Relaxed structures from a DFT study of the Al vacancy at the As core of the 90° Shockley partial in AlAs (F-43m)

They can include metastable forms and reference structures, such as a clean host or a free molecule. Learned potentials proposed many of the starting structures, and made any amorphous part.

The defect in the dipole's cell (Al287As288, net moment 1 μB), relaxed in r2SCAN:
575
Lattice="19.6482 -19.728 0.0167 22.0094 19.728 -0.0284 0 0 16.0645" pbc="T T T"
As 24.905 -10.236 0.003
As 20.346 -6.994 0.006
As 27.252 -6.969 0.012
Al 22.667 -6.157 0.006
Al 29.559 -6.159 0.033
Al 8.618 -6.141 0.01
As 8.527 -3.678 0.013
As 15.851 -3.707 -0.002
As 22.807 -3.696 0.005
As 29.667 -3.693 0.048
Al 3.821 -2.864 0.004
Al 18.214 -2.883 0.005
Al 25.132 -2.852 0.001
As 18.566 -0.437 0.002
Al 1.105 0.417 0.005
Al 7.933 0.421 0.045
Al 20.889 0.419 -0.005
As 21.182 2.87 0.002
As 28.151 2.871 -0.001
Al 23.511 3.715 0.003
Al 16.681 3.753 0.002
As 30.643 6.024 -0.009
As 16.748 6.193 0.01
As 23.627 6.173 0.001
Al 19.048 6.997 0.004
Al 25.956 6.993 0.005
As 12.153 9.439 -0.007
As 19.07 9.447 0.009
As 25.998 9.457 -0.004
Al 14.46 10.223 0.028
Al 21.369 10.282 -0.004
Al 28.328 10.272 0.004
As 21.331 12.739 -0.008
As 28.305 12.741 -0.012
Al 16.734 13.494 -0.004
Al 23.636 13.569 -0.016
Al 18.885 16.835 -0.025
As 3.454 -0.415 0.059
Al 30.559 3.503 0.051
As 14.444 12.665 0.081
Al 13.984 0.62 0.234
Al 31.962 -2.854 0.29
As 32.577 -0.482 0.692
Al 11.629 0.618 1.391
As 34.797 -0.638 1.805
Al 12.194 -6.087 1.949
As 12.259 -3.594 1.863
Al 39.293 0.413 1.947
As 10.962 2.944 1.923
As 16.95 -16.859 1.99
Al 19.264 -16.026 2.003
As 19.16 -13.566 2.005
As 26.062 -13.515 1.992
Al 14.46 -12.789 2.006
Al 21.471 -12.739 2.009
As 14.471 -10.3 2.006
As 21.449 -10.279 2.009
As 28.337 -10.261 2.001
Al 16.806 -9.464 2.012
Al 30.651 -9.502 2.013
Al 9.83 -9.434 2.016
Al 23.756 -9.442 2.013
As 30.649 -7.07 2.021
As 16.859 -6.991 2.019
As 23.797 -6.986 2.014
As 9.846 -6.932 2.012
Al 19.198 -6.17 2.016
Al 26.107 -6.168 2.016
As 5.04 -3.672 2.018
As 19.337 -3.706 2.023
As 26.21 -3.71 2.013
Al 35.17 -3.047 2.032
Al 21.68 -2.865 2.013
Al 28.515 -2.896 2.031
Al 14.699 -2.837 1.988
As 21.995 -0.413 2.009
As 28.85 -0.449 1.98
Al 4.641 0.43 2.047
Al 17.526 0.408 2.034
Al 24.338 0.433 1.977
As 4.224 2.875 1.994
As 17.755 2.864 2.01
As 24.663 2.882 2.011
Al 34.157 3.537 1.988
Al 20.062 3.7 2.014
Al 27.024 3.697 2.031
Al 6.481 3.767 1.961
Al 13.228 3.809 1.978
As 34.136 6.047 1.986
As 13.289 6.241 2.008
As 20.174 6.158 2.011
As 27.127 6.16 2.01
Al 29.492 6.914 2.015
Al 8.707 7.028 1.96
Al 15.602 6.992 2.016
Al 22.483 6.998 2.01
As 15.613 9.434 2.033
As 29.518 9.414 1.998
As 22.523 9.459 2.005
Al 17.911 10.254 2.014
Al 24.839 10.291 2.002
As 17.875 12.703 2.015
As 24.816 12.756 1.994
Al 20.162 13.551 1.998
Al 27.137 13.589 1.995
As 20.047 16.006 1.983
Al 22.329 16.853 1.976
As 21.986 19.305 1.973
Al 32.944 -6.291 2.127
Al 7.363 -2.804 2.053
As 15.235 -0.428 2.068
As 31.73 2.741 2.121
As 7.028 -0.351 2.172
As 32.911 -3.872 2.268
Al 31.156 0.313 2.471
As 11.789 -0.4 3.704
Al 11.195 -2.784 3.929
As 38.13 -0.43 3.931
Al 27.711 0.419 3.935
Al 35.74 0.389 3.887
As 20.432 -16.852 4.011
Al 22.731 -16.02 4.018
As 15.669 -13.58 4.011
As 22.623 -13.564 4.017
Al 17.994 -12.751 4.014
Al 24.919 -12.734 4.014
As 10.992 -10.293 4.023
As 17.978 -10.286 4.016
As 24.885 -10.283 4.019
Al 20.3 -9.459 4.018
Al 27.188 -9.481 4.014
Al 13.316 -9.42 4.006
As 20.349 -6.997 4.02
As 27.192 -7.043 4.024
As 13.342 -6.925 3.99
Al 29.507 -6.314 4.029
Al 22.666 -6.161 4.021
Al 15.702 -6.136 4.025
Al 8.69 -6.031 4.022
As 29.502 -3.898 4.022
As 15.806 -3.665 4.038
As 22.796 -3.702 4.021
As 8.719 -3.508 4.029
Al 3.802 -2.871 4.014
Al 18.193 -2.864 4.029
Al 25.115 -2.87 4.019
As 3.454 -0.418 4.011
As 25.4 -0.416 4.004
Al 1.122 0.422 3.987
Al 20.903 0.418 4.046
As 28.195 2.847 4.043
As 35.436 2.838 3.986
As 14.314 2.871 3.97
As 21.191 2.871 4.022
As 7.565 3.02 3.995
Al 16.617 3.687 4.009
Al 23.519 3.713 4.018
Al 37.775 3.681 3.97
Al 9.861 3.805 3.953
As 16.719 6.141 4.018
As 9.853 6.245 3.963
As 23.641 6.177 4.014
Al 32.987 6.938 3.999
Al 12.151 7.031 4.012
Al 19.023 6.969 4.015
Al 25.971 7.008 4.014
As 19.058 9.423 4.014
As 12.148 9.466 4.021
As 26.021 9.479 4.006
Al 14.466 10.213 4.049
Al 21.357 10.27 4.01
Al 28.359 10.304 3.998
As 21.325 12.728 4.001
As 28.366 12.796 3.992
Al 16.733 13.493 4.035
Al 23.628 13.562 3.996
As 23.511 16.02 3.982
Al 18.892 16.848 3.985
As 36.303 -3.788 4.057
As 18.557 -0.418 4.084
Al 14.085 0.405 4.051
Al 30.615 3.605 4.117
As 30.643 6.094 4.062
As 14.455 12.644 4.092
Al 8.034 0.625 4.246
Al 31.723 -3.024 4.264
As 31.183 -0.622 4.847
Al 10.379 0.618 5.405
As 28.876 -0.6 5.837
As 34.805 -0.485 5.95
Al 39.313 0.416 5.932
As 10.97 2.951 5.941
As 16.952 -16.858 6.012
Al 19.27 -16.029 6.021
As 19.161 -13.568 6.026
As 26.059 -13.516 6.037
Al 14.507 -12.737 6.02
Al 21.472 -12.744 6.028
As 14.493 -10.263 6.013
As 21.444 -10.284 6.03
As 28.339 -10.263 6.024
Al 23.75 -9.453 6.025
Al 30.649 -9.487 6.049
Al 9.832 -9.417 6.029
Al 16.826 -9.448 6.024
As 16.875 -6.983 6.022
As 23.782 -6.999 6.032
As 9.847 -6.921 6.03
Al 19.211 -6.165 6.029
Al 26.091 -6.202 6.034
Al 12.194 -6.078 6.018
As 26.167 -3.753 6.04
As 5.02 -3.699 6.012
As 19.35 -3.705 6.029
As 12.253 -3.585 6.022
Al 28.475 -3.018 6.019
Al 21.691 -2.865 6.035
Al 35.14 -2.943 6.036
Al 7.335 -2.825 6.021
As 22.037 -0.417 6.044
Al 4.497 0.426 6.048
Al 24.366 0.44 6.034
As 4.215 2.882 6.016
As 17.729 2.861 6.024
As 24.666 2.891 6.029
Al 13.258 3.743 5.982
Al 20.046 3.693 6.021
Al 27.021 3.708 6.023
Al 34.272 3.676 6.032
Al 6.483 3.765 6.03
As 34.192 6.146 6.011
As 13.282 6.191 6.007
As 20.165 6.153 6.023
As 27.124 6.174 6.024
Al 8.71 7.021 5.985
Al 15.594 6.963 6.028
Al 22.477 6.993 6.017
Al 29.469 6.985 6.038
As 15.618 9.402 6.042
As 22.518 9.454 6.015
As 29.509 9.465 6.018
Al 17.917 10.227 6.025
Al 24.835 10.285 6.01
As 17.896 12.673 6.021
As 24.807 12.746 6.002
Al 20.174 13.549 6.009
Al 27.128 13.57 5.994
As 20.065 16.009 5.987
Al 22.345 16.858 5.991
As 22.022 19.315 5.97
As 30.646 -7.05 6.06
Al 32.95 -6.286 6.108
Al 14.667 -2.811 6.066
As 6.787 -0.414 6.098
Al 17.374 0.415 6.08
As 32.918 -3.846 6.203
As 14.984 -0.359 6.188
As 31.937 2.82 6.152
Al 32.588 0.437 6.551
As 10.228 -0.413 7.709
Al 10.849 -2.805 7.94
Al 35.969 0.382 7.904
As 20.433 -16.853 8.033
Al 22.728 -16.018 8.04
As 15.677 -13.567 8.033
As 22.63 -13.557 8.038
Al 18.002 -12.74 8.037
Al 24.917 -12.692 8.033
As 10.992 -10.273 8.044
As 17.981 -10.274 8.037
As 24.9 -10.242 8.036
Al 20.303 -9.45 8.039
Al 13.327 -9.439 8.026
Al 27.209 -9.439 8.031
As 13.373 -6.961 8.007
As 20.351 -6.986 8.043
As 27.24 -6.985 8.045
Al 15.724 -6.158 8.033
Al 22.672 -6.153 8.044
Al 8.619 -6.135 8.041
As 36.319 -3.815 8.001
As 8.528 -3.673 8.045
As 15.856 -3.697 8.033
As 22.813 -3.69 8.048
Al 3.829 -2.865 8.034
Al 18.22 -2.877 8.041
Al 25.14 -2.85 8.048
As 18.571 -0.432 8.036
As 25.584 -0.405 7.99
As 38.282 -0.442 7.969
Al 1.12 0.42 8.034
Al 20.896 0.421 8.029
Al 27.983 0.431 7.988
As 35.468 2.821 8.031
As 7.621 2.889 8.012
As 21.178 2.874 8.031
As 28.232 2.877 8.01
As 14.382 3.019 8.021
Al 23.504 3.719 8.025
Al 37.793 3.695 8.009
Al 9.872 3.783 7.957
Al 16.677 3.753 8.035
As 30.643 6.131 8.042
As 9.848 6.223 7.989
As 16.746 6.192 8.042
As 23.624 6.178 8.028
Al 12.153 6.997 8.018
Al 19.047 6.995 8.034
Al 25.952 7.003 8.023
Al 32.988 6.962 8.021
As 12.151 9.437 8.032
As 19.072 9.443 8.037
As 25.996 9.466 8.022
Al 14.469 10.19 8.049
Al 21.371 10.281 8.026
Al 28.323 10.291 8.021
As 21.336 12.738 8.019
As 28.303 12.755 8.013
Al 16.749 13.47 8.022
Al 23.641 13.569 8.014
As 23.531 16.028 8
Al 18.916 16.825 7.997
Al 29.55 -6.195 8.063
As 29.619 -3.727 8.067
As 3.466 -0.415 8.088
Al 7.931 0.421 8.079
Al 30.628 3.649 8.09
As 14.464 12.625 8.069
Al 31.927 -2.965 8.255
Al 13.981 0.62 8.266
As 32.48 -0.577 8.9
Al 11.626 0.618 9.428
As 34.816 -0.635 9.809
As 12.26 -3.588 9.897
As 16.975 -16.855 10.037
Al 19.283 -16.02 10.044
As 19.169 -13.56 10.045
As 26.062 -13.513 10.027
Al 14.475 -12.772 10.043
Al 21.479 -12.732 10.046
As 14.479 -10.287 10.041
As 21.457 -10.272 10.046
As 28.337 -10.258 10.038
Al 16.814 -9.456 10.047
Al 23.763 -9.434 10.048
As 9.847 -6.916 10.049
Al 26.117 -6.153 10.048
Al 12.197 -6.078 9.986
Al 35.247 -3.051 10.039
Al 14.699 -2.834 10.022
As 22.023 -0.408 10.032
Al 24.378 0.435 9.99
Al 39.338 0.421 9.995
As 4.224 2.876 10.029
As 10.96 2.944 9.958
As 17.753 2.868 10.043
As 24.664 2.888 10.021
Al 34.192 3.578 10.044
Al 20.06 3.704 10.044
Al 27.02 3.709 10.014
Al 6.481 3.768 9.996
Al 13.227 3.808 10.013
As 34.151 6.078 10.021
As 13.29 6.24 10.043
As 20.173 6.16 10.044
As 27.121 6.175 10.024
Al 8.708 7.029 9.996
Al 22.482 7.001 10.039
Al 29.464 6.995 10.036
As 22.523 9.462 10.037
As 29.506 9.473 10.03
Al 17.916 10.242 10.045
Al 24.839 10.294 10.033
As 17.886 12.69 10.043
As 24.816 12.758 10.027
Al 20.173 13.543 10.029
Al 27.137 13.591 10.029
As 20.064 15.998 10.009
Al 22.344 16.849 10.008
As 22.017 19.304 10.005
Al 30.649 -9.5 10.054
Al 9.831 -9.413 10.057
As 30.649 -7.059 10.067
As 16.865 -6.983 10.054
As 23.807 -6.976 10.05
Al 32.979 -6.393 10.118
Al 19.204 -6.164 10.052
As 5.04 -3.671 10.053
As 19.345 -3.7 10.06
As 26.237 -3.692 10.06
Al 21.689 -2.859 10.052
Al 28.54 -2.861 10.051
Al 7.364 -2.803 10.087
As 15.234 -0.425 10.1
As 28.928 -0.421 10.07
Al 4.644 0.431 10.082
Al 17.525 0.412 10.065
As 31.75 2.845 10.139
Al 15.603 6.987 10.052
As 15.616 9.428 10.068
As 33.008 -3.959 10.173
As 7.029 -0.349 10.207
Al 31.149 0.506 10.744
As 11.791 -0.399 11.739
As 38.154 -0.446 11.94
As 15.661 -13.596 12.046
Al 24.927 -12.72 12.05
Al 13.314 -9.423 12.043
As 13.342 -6.927 12.025
Al 11.195 -2.782 11.964
As 3.459 -0.419 12.048
As 25.415 -0.399 12.033
Al 35.747 0.308 12.014
Al 1.129 0.423 12.03
Al 27.723 0.457 12.004
As 35.446 2.774 12.005
As 14.317 2.871 12.004
As 21.192 2.873 12.048
As 28.153 2.895 12.037
As 7.565 3.021 12.029
Al 16.619 3.689 12.045
Al 23.521 3.714 12.039
Al 37.77 3.665 12.012
Al 9.861 3.805 11.988
As 9.854 6.246 11.998
As 23.64 6.177 12.043
Al 32.982 6.937 12.036
Al 12.152 7.031 12.046
Al 25.969 7.01 12.039
As 26.019 9.481 12.038
Al 21.359 10.268 12.045
Al 28.352 10.316 12.044
As 21.325 12.726 12.039
As 28.363 12.805 12.033
Al 23.628 13.56 12.033
As 23.51 16.017 12.022
Al 18.914 16.839 12.013
As 20.442 -16.851 12.052
Al 22.738 -16.014 12.056
As 22.631 -13.556 12.053
Al 17.988 -12.755 12.052
As 10.992 -10.293 12.059
As 17.978 -10.289 12.051
As 24.9 -10.264 12.053
Al 20.301 -9.458 12.054
Al 27.203 -9.454 12.05
As 20.356 -6.995 12.055
As 27.214 -7.002 12.061
Al 29.525 -6.258 12.078
Al 22.675 -6.152 12.058
Al 15.7 -6.137 12.059
Al 8.688 -6.026 12.061
As 29.548 -3.782 12.077
As 36.327 -3.806 12.077
As 15.805 -3.665 12.07
As 22.816 -3.694 12.059
As 8.717 -3.505 12.066
Al 3.802 -2.873 12.052
Al 18.19 -2.863 12.061
Al 25.138 -2.85 12.067
As 18.559 -0.417 12.11
Al 14.086 0.405 12.085
Al 20.907 0.42 12.064
Al 30.53 3.723 12.076
As 16.719 6.145 12.057
As 30.615 6.179 12.065
Al 19.025 6.97 12.051
As 19.058 9.424 12.052
As 12.151 9.467 12.056
Al 14.471 10.207 12.087
As 14.462 12.641 12.133
Al 16.746 13.482 12.06
Al 31.892 -3.492 12.223
Al 8.034 0.625 12.283
As 31.416 0.2 13.403
Al 10.377 0.618 13.437
As 34.614 -0.523 13.936
As 28.943 -0.374 13.939
As 16.947 -16.872 14.049
As 14.466 -10.315 14.043
Al 35.208 -2.865 14.042
Al 39.295 0.397 13.973
As 31.706 2.678 14
As 10.972 2.95 13.974
Al 34.18 3.477 14.018
Al 13.26 3.743 14.015
Al 27 3.72 14.049
As 34.124 6.008 14.03
As 13.286 6.19 14.039
Al 8.713 7.029 14.017
Al 24.836 10.28 14.048
As 24.806 12.742 14.04
Al 20.168 13.55 14.046
Al 27.126 13.568 14.037
As 20.054 16.007 14.034
Al 22.336 16.856 14.029
As 22.013 19.313 14.003
Al 19.262 -16.032 14.057
As 19.161 -13.57 14.06
As 26.063 -13.51 14.07
Al 14.45 -12.808 14.051
Al 21.473 -12.738 14.061
As 21.455 -10.274 14.062
As 28.344 -10.253 14.057
Al 16.804 -9.476 14.056
Al 30.651 -9.474 14.079
Al 9.829 -9.426 14.066
Al 23.763 -9.431 14.059
As 16.863 -7.004 14.053
As 23.813 -6.97 14.065
As 30.655 -7.03 14.094
As 9.845 -6.928 14.065
Al 19.201 -6.176 14.059
Al 12.191 -6.083 14.052
Al 26.126 -6.14 14.074
As 5.017 -3.701 14.052
As 19.342 -3.714 14.057
As 26.267 -3.675 14.071
As 12.252 -3.588 14.055
Al 21.684 -2.869 14.062
Al 7.332 -2.824 14.058
Al 14.665 -2.812 14.098
Al 28.587 -2.835 14.108
As 6.782 -0.414 14.134
As 22.019 -0.419 14.067
Al 4.494 0.426 14.086
Al 17.377 0.415 14.109
Al 24.341 0.442 14.056
As 4.218 2.884 14.052
As 17.734 2.86 14.057
As 24.652 2.892 14.057
Al 20.053 3.692 14.054
Al 6.485 3.769 14.063
As 20.168 6.152 14.058
As 27.115 6.181 14.056
Al 15.594 6.972 14.066
Al 22.481 6.99 14.052
Al 29.463 6.977 14.085
As 15.614 9.415 14.089
As 22.519 9.451 14.052
As 29.506 9.458 14.061
Al 17.916 10.233 14.062
As 17.888 12.679 14.063
Al 32.962 -6.277 14.159
As 14.987 -0.36 14.22
As 32.98 -3.817 14.292
As 10.228 -0.414 15.74
Al 35.848 0.297 15.853
As 13.366 -6.981 16.036
Al 10.848 -2.807 15.972
As 25.497 -0.406 16.036
As 38.221 -0.442 15.991
Al 27.856 0.438 16.011
As 35.413 2.757 16.04
As 7.624 2.889 16.044
Al 37.734 3.661 16.025
Al 9.874 3.785 15.987
As 9.85 6.225 16.019
Al 32.971 6.903 16.041
Al 12.156 7.001 16.047
As 23.523 16.028 16.037
As 20.43 -16.855 16.065
Al 22.725 -16.017 16.072
As 15.652 -13.596 16.06
As 22.63 -13.555 16.069
Al 17.979 -12.756 16.064
Al 24.918 -12.687 16.064
As 10.983 -10.318 16.069
As 17.97 -10.288 16.067
Al 13.314 -9.465 16.054
Al 20.294 -9.458 16.068
Al 27.214 -9.426 16.063
Al 15.715 -6.169 16.063
As 36.286 -3.799 16.055
As 14.386 3.018 16.053
